HSE run on N dangling bond + H, backed by two Si, near the interface of Si₃N₄ on polar Al₀.₂₅Ga₀.₇₅N faces, interface 2, Al₀.₂₅Ga₀.₇₅N (0001̄) (N face)/amorphous Si₃N₄, d = 1.8 Å into the Si₃N₄ (remark: one site in one model; a lower structure may be missing; not checked against measurements) finished: binding energy (positive if bound) relative to interstitial H 5.7 Å into the amorphous Si3N4 (Fermi level at the VBM of Al0.25Ga0.75N) = 0.16 eV, binding energy (positive if bound) relative to interstitial H 5.7 Å into the amorphous Si3N4 (Fermi level at mid-gap of Al0.25Ga0.75N) = 1.79 eV